Simulation summary

compound & symmetry & case & functional & result \\
\hline
Ni$_4$GeP & No. 62 & (114) surface & r²SCAN & hydrogen adsorption energy calculated with the r²SCAN functional -0.76 eV; nitrogen adsorption energy calculated with the r²SCAN functional 0.41 eV; r2SCAN adsorption energy of H relative to that of N -1.174 eV \\
titanium trisulphide (TiS$_3$) & No. 11 & - & r2SCAN+D4 & energy of exfoliation 18.3 meV Å⁻²; non-dispersion part of the exfoliation energy 5.53 meV Å⁻² \\
Sc$_3$MgRu$_2$ & No. 123 & - & r²SCAN & direction-averaged CLTE at room temperature (full QHA with r2SCAN) 10.1 ×10⁻⁶ K⁻¹; degree of cancellation of the positive thermal expansivity contribution by negative-γ phonon modes at room temperature (r2SCAN meta-GGA) 0.00 % \\
Mg$_{16}$Sn$_{15}$SiO$_{48}$ & No. 146 & - & r2SCANh & magnetic moment per atom 0.00 μB/atom \\
YScSe$_3$ & No. 63 & - & r2SCANh & E$_{form}$ -2.12 eV/atom \\
ScAsO3 & R3m & - & HSEsol & cell volume per atom 14.1 Å³/atom \\
Zn$_3$In$_2$O$_6$ & No. 1 & - & r²SCAN & cell volume per atom 12.6 Å³/atom \\
Ag8Zn4Sc3NbF28 & P1 & (100) surface & r²SCAN & surface formation energy 0.31 J/m^2 \\